Compound; Space group; Method; Remark; Mixing energy relative to AlB2N3 and AlB2P3 in the I-4m2 structure [meV per atom]
Al2B4P3N3; C2, #5; PBE; doubtful: it includes the strain energy of another functional's geometry; 409.3